DFT results

BaMg2P2O8 (space group P-3) (-2% biaxial strain in the (0001) plane) was studied in HSE03, where its calculated band gap equals 6.49 eV.